Simulation summary

Q: What does GGA-PBEsol give for SnAuY [#186]?
A: The room-temperature resistivity is 43.3 uOhm cm.

Q: What does r2SCAN, from the optical spectrum give for PdSr2SiC6 [#187]?
A: The free-carrier plasma frequency ωp is 3.95 eV.

Task: estimate the r²SCAN result for Pt4B [R3c].
Answer: formation enthalpy -0.12 eV atom⁻¹

Task: estimate the r²SCAN result for EuBaSiO4 [#62].
Answer: formation enthalpy -3.22 eV atom⁻¹

Task: estimate the r²SCAN result for CaPO3F [C2/m].
Answer: crystallographic density Dx 2.91 g/cm³ and cohesion energy 5.54 eV atom⁻¹

Q: What does phonons alone in r2SCAN, at 300 K give for Al2NiLi [#225]?
A: The r2SCAN electron mean free path at 300 K is 21.7 nm.

Task: estimate the r²SCAN result for HfTaB4 [Immm].
Answer: cell volume per atom 9.5 Å³/atom

Q: What does r2SCAN+rVV10 give for TaBr2F2 [#65]?
A: The magnetic moment per atom is 0.00 μ_B/atom.

Q: What does r2SCAN+rVV10 give for hexagonal BiRb3?
A: The largest principal effective mass of holes is 2.67 m_0, the VB1–VB2 splitting at the VBM is 0.11 eV, the smallest vertical gap to the next band up among states near the conduction band edge is 2.01 eV, the smallest energy separation to the next band among states near the valence band maximum is 0.00 eV, the average effective mass of the heavier carrier is 2.53 m_0 and the electron vs. hole anisotropy contrast is 1.8.

Q: What does r²SCAN give for GeSi2C3 [#36] (remark: without LO-TO splitting)?
A: The highest phonon wavenumber at q = 0 (without LO–TO splitting) is 846 1/cm.

Q: What does r²SCAN give for Nb6SnSb [Pm-3]?
A: The bulk modulus is 176 GPa.

Q: What does HSE give for SrAs2 [P21/m]?
A: The computed band gap is 0.00 eV.